Simulation summary

According to r2SCAN, Li$_{2}$BiSbTe$_{4}$ [P2/m] has a lattice constant a of 7.540 Å, a lattice constant b of 4.364 Å and a lattice constant c of 7.557 Å.
At the PBEsol level, Ga$_{6}$As$_{5}$Sb [P3m1] shows a lattice constant a of 4.076 Å and a lattice constant c of 19.98 Å.
According to rev-vdW-DF2, Au$_{2}$SbF$_{8}$ [C2/m] has a lattice constant a of 10.01 Å, a lattice constant b of 5.439 Å, a lattice constant c of 6.253 Å, a density of 6.512 g/cm³, a mean distance to the nearest neighbour of 1.930 Å and a β of the conventional cell of 90.67 °.
At the HSE06+D3 level, CaBi2S4 [R-3m] shows a lattice constant a of 4.014 Å, a lattice constant c of 38.35 Å, a density of 5.459 g/cm³, a mean distance to the nearest neighbour of 2.759 Å and a mean spacing of the layers of 12.78 Å.
At the r2SCAN level, Zn$_{6}$Se$_{5}$Te [Cm] shows a lattice constant a of 15.06 Å, a lattice constant b of 4.056 Å and a lattice constant c of 9.670 Å.
According to r2SCAN, TiSi$_{3}$C$_{4}$ [P3m1] has a lattice constant a of 3.127 Å and a lattice constant c of 20.77 Å.
According to r2SCAN, ScHf2ZrN4 [P2/m] has a lattice constant a of 5.551 Å, a lattice constant b of 3.201 Å and a lattice constant c of 5.557 Å.
According to HSE06+D3, S$_{\mathrm{Cl}}$ (site 3 of 3) in Zn$_{2}$Cl$_{3}$Br [Pmm2] (1 in every 12 substituted) has a lattice constant a of 3.716 Å, a lattice constant b of 3.790 Å, a lattice constant c of 11.21 Å, a mean distance from the doped site to its 2 nearest neighbours of 2.306 Å and a change in volume per atom of 0.165 %.
At the r2SCAN level, La$_{\mathrm{Y}}$ in Y$_{2}$MnIr$_{4}$Si$_{3}$ [P-4m2] (1 in every 8 substituted) (remark: not the ground state) shows a lattice constant a of 4.074 Å, a lattice constant c of 10.21 Å, a mean distance from the doped site to its 16 nearest neighbours of 3.218 Å and a change in volume per atom of 0.721 %.
According to HSE06, Tl2PtCl4Br2 [I4/mmm] has a lattice constant a of 7.188 Å, a lattice constant c of 10.22 Å, a density of 5.698 g/cm³, a mean distance to the nearest neighbour of 2.635 Å and a shortest distance between two atoms of 2.320 Å.
According to r2SCAN, Ru$_{\mathrm{Sn}}$ (10-fold site) in Pt$_{2}$Sn$_{3}$ [P6$_{3}$/mmc] (16.7% Ru substitution) has a lattice constant a of 4.254 Å, a lattice constant c of 13.21 Å, a mean distance from the doped site to its 10 nearest neighbours of 2.933 Å and a change in volume per atom of -4.154 %.
According to r2SCAN, Cd$_{\mathrm{Zn}}$ in ZnNiGaO$_{4}$ [Imma] (1 in every 4 substituted) has a lattice constant a of 5.959 Å, a lattice constant b of 5.978 Å, a lattice constant c of 8.110 Å, a mean distance from the doped site to its 4 nearest neighbours of 2.101 Å and a change in volume per atom of 2.774 %.
At the r2SCAN level, ZrFe$_{5}$Ga$_{7}$ [C2] shows a lattice constant a of 9.926 Å, a lattice constant b of 8.545 Å and a lattice constant c of 5.031 Å.
At the r2SCAN level, S$_{\mathrm{N}}$ (next to 2 Hf and 4 Y) in Y$_{4}$HfN$_{5}$ [I4/m] (1 in every 15 substituted) shows a lattice constant a of 7.681 Å, a lattice constant c of 4.854 Å, a mean distance from the doped site to its 6 nearest neighbours of 2.595 Å and a change in volume per atom of 3.115 %.
According to r2SCAN, P$_{\mathrm{Si}}$ (site 5 of 6) in Si$_{3}$Ge$_{2}$Sn [Pm] (1 in every 12 substituted) has a lattice constant a of 6.955 Å, a lattice constant b of 4.063 Å, a lattice constant c of 9.840 Å, a mean distance from the doped site to its 4 nearest neighbours of 2.402 Å and a change in volume per atom of -0.292 %.
According to r2SCAN, Y$_{\mathrm{La}}$ (4-fold site) in La$_{3}$O$_{4}$At [P4/mmm] (1 in every 12 substituted) has a lattice constant a of 4.145 Å, a lattice constant c of 9.890 Å, a mean distance from the doped site to its 4 nearest neighbours of 2.191 Å and a change in volume per atom of -0.990 %.
At the r2SCAN level, Ni$_{\mathrm{Fe}}$ in FeIr$_{3}$ [Pm-3m] (1 in every 8 substituted) shows a lattice constant a of 3.807 Å, a mean distance from the doped site to its 12 nearest neighbours of 2.685 Å and a change in volume per atom of -0.342 %.
According to r2SCAN, Zr$_{2}$Al [Cmcm] has a lattice constant a of 4.898 Å, a lattice constant b of 8.488 Å, a lattice constant c of 5.936 Å, a density of 5.638 g/cm³, a mean distance to the nearest neighbour of 2.874 Å and a mean distance from Al to its 11 nearest neighbours of 3.053 Å. Experimentally, Zr2Al (phase not stated) has a density of 5.654 g/cm³ (X-ray density).
According to r2SCAN, Li$_{\mathrm{Ni}}$ in Zr$_{4}$FeNi [I422] (1 in every 4 substituted) has a lattice constant a of 6.342 Å, a lattice constant c of 5.585 Å, a mean distance from the doped site to its 10 nearest neighbours of 2.793 Å and a change in volume per atom of 0.806 %.
At the r2SCAN level, La$_{6}$Ge$_{2}$Te$_{3}$S [P-1] shows a lattice constant a of 4.452 Å, a lattice constant b of 9.036 Å and a lattice constant c of 10.09 Å.
At the r2SCAN level, an atomically thin sheet of Hf$_{2}$ZrTiTe$_{8}$ shows a lattice constant a of 3.965 Å, a lattice constant b of 13.71 Å and a height between the outermost atoms of 3.544 Å.
At the r2SCAN level, BaGa$_{3}$Al$_{4}$ [P4/mmm] shows a lattice constant a of 4.578 Å and a lattice constant c of 8.020 Å.
According to r2SCAN, P substituting for As (site 2 of 2) in In4As3Sb [I-42m] (1 in 12) has a lattice constant a of 6.217 Å, a lattice constant c of 12.38 Å, a mean distance from the doped site to its 4 nearest neighbours of 2.600 Å and a change in volume per atom of -0.718 %.
According to r2SCAN, Si$_{2}$C$_{3}$ [Cm] has a lattice constant a of 10.12 Å, a lattice constant b of 2.991 Å, a lattice constant c of 7.337 Å, a density of 3.173 g/cm³, a mean distance to the nearest neighbour of 1.717 Å and a β of the conventional cell of 119.6 °.
According to r2SCAN, Br$_{\mathrm{S}}$ (4-fold site) in V$_{3}$S$_{4}$ [P6$_{3}$/m] (6.25% Br substitution) has a lattice constant a of 9.181 Å, a lattice constant c of 3.233 Å, a mean distance from the doped site to its 4 nearest neighbours of 2.601 Å and a change in volume per atom of 1.288 %.
At the r2SCAN level, Ge$_{\mathrm{P}}$ in NaInP [C2/m] (1 in every 12 substituted) shows a lattice constant a of 10.36 Å, a lattice constant b of 4.156 Å, a lattice constant c of 7.224 Å, a mean distance from the doped site to its 7 nearest neighbours of 2.887 Å and a change in volume per atom of 0.750 %.
At the r2SCAN level, ScIr$_{2}$In [P4/mmm] shows a lattice constant a of 4.340 Å and a lattice constant c of 3.505 Å.
At the r2SCAN level, Mn substituting for Cu in Sr3Au4Cu2 [C2/m] (1 in 6) shows a lattice constant a of 11.41 Å, a lattice constant b of 4.548 Å, a lattice constant c of 8.936 Å, a mean distance from the doped site to its 3 nearest neighbours of 2.581 Å and a change in volume per atom of 0.899 %.
At the r2SCAN level, Ge substituting for C (site 1 of 3) in 6H-SiC [P63mc] (4.17% Ge) shows a lattice constant a of 3.114 Å, a lattice constant c of 15.29 Å, a mean distance from the doped site to its 4 nearest neighbours of 2.146 Å and a change in volume per atom of 3.553 %.
According to r2SCAN, Cd substituting for Al in CaAlTaO5 [C2/c] (1 in 4) has a lattice constant a of 6.809 Å, a lattice constant b of 9.100 Å, a lattice constant c of 7.514 Å, a mean distance from the doped site to its 4 nearest neighbours of 2.105 Å and a change in volume per atom of 3.859 %.
According to r2SCAN, Sc2CuGa2 [P4/mbm] has a lattice constant a of 6.481 Å and a lattice constant c of 4.224 Å.
According to r2SCAN, Cu$_{2}$SnP$_{2}$ [P-3m1] has a lattice constant a of 3.824 Å, a lattice constant c of 6.611 Å, a density of 6.103 g/cm³, a mean distance to the nearest neighbour of 2.395 Å and a shortest distance between two atoms of 2.300 Å.